r2SCAN meta-GGA gives Sr3Re2O9 (R-3m) a Re ε_r at 633 nm wavelength of 1.5 and an absorptive part ε_2 of the complex permittivity for 633 nm light of 0.09.